{"compound": "Y2Sc2CSb2", "space_group": "No. 139", "system": "(100) surface, 6.7 Å thick layer", "method": "r2SCAN meta-GGA", "mean distance to the nearest neighbour [Å]": 2.538, "distance between the film's outermost nuclei [Å]": 4.850, "shortest distance between two atoms [Å]": 2.204}
{"compound": "fluorite-type PtIn2", "system": "Ga dopant on an In site, Ga doping level: 6.25%", "method": "AM05+SOC", "density of states within about 0.4 eV of the Fermi level [states/eV per atom]": 0.428}
{"compound": "Cd2SSe", "space_group": "Pmmn", "system": "(100) surface, 7.8 Å film", "method": "N12-SX", "theoretical smallest direct gap [eV]": 0.977}
{"compound": "LaZnF5", "space_group": "No. 15", "system": "neutral vacancy on the La sublattice, 28-atom supercell", "method": "r2SCAN meta-GGA", "mean outward shift of the defect site's first shell of neighbours [Å]": 0.257, "largest shift of a host atom [Å]": 0.374}
{"compound": "BiSb5Se6Te3", "space_group": "No. 8", "system": "2D slab, 2 ML", "method": "rVV10", "electron affinity [eV]": 5.05}
{"compound": "BaCoTe2O8", "space_group": "No. 12", "system": "(100) surface, 12.7 Å thick layer", "method": "r2SCAN meta-GGA", "surface energy [J/m²]": 0.40}
{"compound": "UFe2P2", "space_group": "No. 139", "method": "TM", "theoretical band gap [eV]": 0.00}
{"compound": "PbS2", "space_group": "No. 58", "system": "(010) surface, 10.5 Å thick layer", "method": "mTASK", "electron affinity [eV]": 2.39}
{"compound": "Y3AgZn2", "space_group": "No. 123", "system": "(101) surface, 13.4 Å thick layer", "method": "r2SCAN meta-GGA", "work function [eV]": 3.39}
{"compound": "HfSnPtS6", "space_group": "No. 149", "method": "DFT-LDA", "mean electron effective mass [electron masses]": 0.98}
{"compound": "V2Pt9Ga", "space_group": "No. 123", "method": "DFT (PBEsol)", "formation energy [eV per atom]": -0.47}
{"compound": "Y2PtTe", "space_group": "No. 160", "system": "(11-20) surface, 6.2 Å thick layer", "method": "r2SCAN meta-GGA", "electron affinity [eV]": 3.28}